Computed values

Sr on Al's site in a stack of amorphous Al2O3 between Mo(110) electrodes with 6.2 more O per nm², 2.4 Å from the electrode's outer plane at interface 1, at a site bonded to 5 O, 8.9×10¹³ per cm²; HSE06 (remark: one site in one model; only its sign was checked against measurements); shift of the electron barrier (positive if the effective work function rises) 0.34 eV
O interstitial in an Ru(0001)/amorphous Al2O3/Ru(0001) stack, 3.6 Å from the electrode's outer plane at interface 1, in the amorphous Al2O3, 10.5×10¹³ per cm²; r2SCAN (remark: one site in one model; the defect moves or rebonds away from this site; includes a wider rearrangement of the stack; only its sign was checked against measurements); shift of the electron barrier (positive if the effective work function rises) -0.30 eV
Al on N's site in a stack of amorphous ZrO2 between TiN(001) electrodes with 5.2 more O per nm², 1.8 Å from the electrode's outer plane at interface 1, at a site bonded to 5 Ti, 8.6×10¹³ per cm²; LAK (remark: one site in one model; the defect moves or rebonds away from this site; includes another atom's leaving its site; includes a wider rearrangement of the stack; only its sign was checked against measurements); shift of the electron barrier (positive if the effective work function rises) -0.82 eV